Simulation summary

At the HSE06 + spin-orbit coupling level, n-type carriers in monoclinic B$_4$Ba$_5$F$_2$O$_{10}$ (No. 15) shows a Seebeck coefficient at 600 K (doping 1e+18 per cm³) of -563 μV/K, a Seebeck coefficient at 600 K (doping 1e+19 per cm³) of -367 μV/K, a Seebeck coefficient at 600 K (doping 1e+20 per cm³) of -192 μV/K and a Seebeck coefficient at 600 K (doping 1e+21 per cm³) of -49 μV/K.